1. alpha-quartz silica, Cu in an interstitial position paired with a N substitutional on O, -1 charge state, S = 1/2, symmetry close to C1: PBEsol on HSE06 geometries (remark: this charge is never the stable one) combined contribution of all copper atoms to the net spin magnetisation 0.31 electrons, combined contribution of all nitrogen atoms to the net spin magnetisation 0.04 electrons, combined contribution of all oxygen atoms to the net spin magnetisation 0.42 electrons, combined contribution of all silicon atoms to the net spin magnetisation 0.22 electrons
2. wurtzite GaN [P63mc], Cu on Ga's site, charge +1, spin 3/2, about C3v symmetry: PBEsol on HSE06 geometries combined contribution of all copper atoms to the net spin magnetisation 0.79 electrons, combined contribution of all gallium atoms to the net spin magnetisation 0.07 electrons, combined contribution of all nitrogen atoms to the net spin magnetisation 2.15 electrons
3. monoclinic HfO2 [P21/c], Cu on Hf's site, charge -2, spin 1/2, about C1 symmetry: DD-PBE0 on HSE06 geometries combined contribution of all copper atoms to the net spin magnetisation 0.73 electrons, combined contribution of all hafnium atoms to the net spin magnetisation 0.01 electrons, combined contribution of all oxygen atoms to the net spin magnetisation 0.26 electrons
4. anatase (titanium dioxide), Cu substitutional on Ti, q = -2, S = 1/2, approximately C_2v symmetry: HSE combined contribution of all copper atoms to the net spin magnetisation 0.79 electrons, combined contribution of all oxygen atoms to the net spin magnetisation 0.18 electrons, combined contribution of all titanium atoms to the net spin magnetisation 0.04 electrons
5. sinoite (disilicon dinitride oxide), Cu substitutional on Si, Q = -1, S = 1, ~C1: DD-PBE0 on HSE06 geometries combined contribution of all copper atoms to the net spin magnetisation 1.03 electrons, combined contribution of all nitrogen atoms to the net spin magnetisation 0.79 electrons, combined contribution of all oxygen atoms to the net spin magnetisation 0.13 electrons, combined contribution of all silicon atoms to the net spin magnetisation 0.05 electrons
6. HZO [Pc], Cu substitutional on Hf, polar orthorhombic phase, alternating Hf/Zr (001) layers, charge state +2, S = 3/2, approximately C1 symmetry: HSE (remark: a lower, rearranged state exists) combined contribution of all copper atoms to the net spin magnetisation 0.00 electrons, combined contribution of all hafnium atoms to the net spin magnetisation -0.04 electrons, combined contribution of all oxygen atoms to the net spin magnetisation 3.09 electrons, combined contribution of all zirconium atoms to the net spin magnetisation -0.05 electrons